Simulation summary

MACE-MPA-0 (machine-learned potential) run on MoFe3B4 (space group Pm) finished: volume = 8.5 Å³ per atom
MS0 run on Sn3Hg3Se2Te4 (space group C2/m), C2/m order with 50% unlike pairs (remark: doubtful: it includes the strain energy of another functional's geometry) finished: energy relative to the Cm order = -7.148 meV/atom
DFT (r2SCAN) run on In3B2PAs4 (space group Imm2) finished: volume = 21.4 Å³ per atom
DD-r2SCANH run on Y4Hf3Zr3O18 (space group Cm), at 7.5 GPa finished: calculated smallest direct gap = 5.319 eV